Simulation summary

When an O atom (bonded to 1 In and 3 Ga at 1.89 to 2.47 Å) in a-InGaZnO (In:Ga:Zn = 2:3:1) (defect-free, quenched sample 3) is calculated with r2SCAN with semicore states (remark: such values missed their lab check; a learned potential made the glass), the C_Q(¹⁷O) is -2.39 MHz.
When gaseous RuI(CO) (name: carbonyliodoruthenium) is calculated with binary-encounter-Bethe (BEB) theory on G0W0 levels//ωB97X-D3(BJ) (remark: not checked against measurements; a ground state's spin is unsure), the σ_max (total electron-impact ionization) is 14.5 Å² and the electron ionization (EI) cross-section peak energy is 66 eV.
When P on O's site in beta-Ga2O3 (space group C2/m) (on the O site with 3 Ga neighbours at a mean 1.91 Å, net spin 0 μB at charge +3 and 1 μB at charge +2, in a metastable form at charge +3) is calculated with r2SCAN meta-GGA (remark: it has rearranged away from the named sites; one charge is never the lowest (negative U); the host also self-traps holes; such barriers missed their lab check, and real ones can be far lower), the classical h⁺ capture barrier (CCD curve crossing, q_initial = +2) is 0.05 eV.
We ran r2SCAN on r2SCAN+rVV10 geometries on an isolated slab with 6 metal-atom layers built from bulk P21/c Hf0.5Zr0.5O2 in the (-111) orientation (Hf and Zr in alternate planes, bare, doped with 2 Dy for Hf and 1 O vacancy per 44 Å² cell, dopants in the second cation layer) (remark: not checked against measurements; includes a move of the O vacancy to the surface) and found that its solution energy per Dy, taking up bixbyite Dy2O3 and giving off monoclinic HfO2 is 0.237 eV per Dy and its vacuum-level offset of the doped film minus that of the undoped film (dopant-side face relative to the opposite face) is -0.39 eV.
When an N atom (in a molecule with no bond to the surface; bonded to 2 H and C; accepting an H bond from O, donating 2 H bonds to O) of intact adsorbed (3-aminopropyl)triethoxysilane on α-cristobalite SiO2(101) with OSiMe3 and OH coverages of 2.4 and 2.4 nm⁻² (coverage 0.61 per nm²) is calculated with r2SCAN+rVV10 (remark: one of several forms of this termination), the smallest bonded N–H distance is 1.01 Å, the longest N–H bond is 1.02 Å, the length of the N–C bond is 1.46 Å, the H···acceptor distance of the hydrogen bond accepted from O is 1.52 Å, the min. donated HB length (H···O) is 2.13 Å and the height relative to the topmost heavy atom of the surface before adsorption is -1.9 Å.
We ran PBEsol on HSE06 geometries on interstitial O (charge 0; 2.8 Å into the amorphous HfO2 from the interface; nearest its centre are O at 0.0 Å, Hf at 2.1 Å and Hf at 2.2 Å) in a stack of a-HfO2/a-In3GaZn2O8 stack (remark: atoms' shifts narrowly missed their lab check; one small model of the interface; includes a wider rearrangement of the stack; atoms move off their sites) and found that its defect-induced initial-state Hf 4f core-level shift for one atom 2.1 Å from the defect center is -0.08 eV, its defect-induced Hf 4f core-level binding energy shift (initial-state approximation, mean of 2 atoms at 2.2 Å from the defect centre) is -0.08 eV, its defect-induced initial-state O 1s core-level shift for one atom 2.5 Å from the defect center is -0.12 eV, its defect-induced initial-state O 1s core-level shift for one atom 2.6 Å from the defect center is 0.01 eV, its defect-induced chemical shift of the oxygen 1s binding energy (initial state, one atom, lower-valued of 2 environments at 2.7 Å from the defect centre) is -0.14 eV and its defect-induced chemical shift of the oxygen 1s binding energy (initial state, one atom, higher-valued of 2 environments at 2.7 Å from the defect centre) is 1.99 eV.
We ran HISS on a defect pair of a Hf substitutional on Al and H in an interstitial position in α-alumina (net spin 0 μB at charge 0 and 1 μB at charge -1) (remark: such values missed their lab check) and found that its Franck–Condon energy EFC in final charge state 0, from the ground-state geometry of initial charge state -1 is 1.16 eV, its Huang–Rhys factor for lattice relaxation after the charge-state change -1 → 0, evaluated in charge state 0 is 14, its ħω_eff, charge state q = 0, along the 0/-1 configuration coordinate is 76 meV, its Franck–Condon energy EFC in final charge state -1, from the ground-state geometry of initial charge state 0 is 1.15 eV, its Huang–Rhys factor for lattice relaxation after the charge-state change 0 → -1, evaluated in charge state -1 is 14 and its ħω_eff, charge state q = -1, along the 0/-1 configuration coordinate is 75 meV.
We ran HSE06 hybrid DFT on Mg on Si's site in 3C-SiC (space group F-43m) (3C polytype, charge 0, spin 1, about C3v symmetry, nucleus: C with 4 Si at 1.88 to 1.89 Å, 2.92 Å from the atom with the most spin, mean of 6 alike) and found that its smallest-magnitude principal value of the ¹³C hyperfine tensor is 2.49 MHz, its principal ¹³C hyperfine coupling constant of intermediate magnitude is 2.57 MHz, its A(¹³C) principal value (largest in magnitude) is 10.6 MHz and its core-polarization contribution to the ¹³C isotropic hyperfine coupling constant is -2.88 MHz.
When the aqueous reaction H5FO9Si6 (SMILES F[Si]12O[SiH]3O[SiH]4O[SiH](O3)O[SiH](O[SiH](O4)O1)O2) + H3PO4 → H8FO13PSi6 (SMILES O=P(O)(O)O[Si]1(F)O[SiH]2O[SiH]3O[SiH](O)O[SiH](O3)O[SiH](O2)O1) (undissociated molecules at 1 mol/L in pure water, no explicit solvent) is calculated with ωB97M-V/SMD//B3LYP-D4 (remark: checked against only a few measurements), the reaction free energy at 25 °C is 25.9 kJ mol⁻¹ and the reaction electronic energy is -27.4 kJ mol⁻¹.
We ran HSE06 on r2SCAN geometries on an O atom (bonded to 2 In and 2 Zn; 3.85 Å from the defect) at an O vacancy (charge 0; the missing O was bonded to 3 In; nearest metals In at 1.9 Å, In at 2.0 Å, In at 2.6 Å, Ga at 2.7 Å and Ga at 3.2 Å) in amorphous In-Ga-Zn oxide (In:Ga:Zn = 2:1:3) (remark: such values missed their lab check; a learned potential made the glass) and found that its C_Q(¹⁷O) is 1.76 MHz.
We ran HSE06 on r2SCAN geometries on InAlP2 (P-4m2) with 3.12% Te substitution for P (6.8×10²⁰ cm⁻³) (ordered alloy, periodic array of neutral dopants, at the undoped r2SCAN lattice, no spin-orbit coupling) (remark: this method missed its lab check; the sampled k-points may miss some valleys) and found that its electron optical mass in the jellium-doped pure host at equal carrier density is 0.415 mₑ and its unscreened plasma frequency of the undoped host with the same number of electrons in a jellium background is 1.50 eV.
When a Cr substitutional on Ti in rutile titanium dioxide (charge -1, spin 3/2, about D2h symmetry, nucleus: Ti with 6 O at 1.89 to 2.00 Å, 2.91 Å from the atom with the most spin, mean of 2 alike) is calculated with PBEsol on HSE06 geometries, the ∫(ρ↑ − ρ↓) dV over the atom's Voronoi cell is 0.024 electrons.